We ran SevenNet-0 (machine-learned potential) on Ag2O4PbZn [I-4, tetragonal] and found that its softest optical mode frequency at q = 0 (negative if unstable) is 32.37 cm-1.